DFT results

- diamond cubic silicon, substitutional gallium atom adjacent to chromium in an interstitial position (Ga_Si–Cr_i), charge 0, spin 5/2, about C3v symmetry, nucleus: Cr with 9 Si at 2.50 to 2.76 Å and 1 Ga at 2.51 Å, part of the defect and with the most spin: PBEsol on HSE06 geometries (remark: not checked against measurements) quadrupole coupling eQVzz/h of ⁵³Cr 2.20 MHz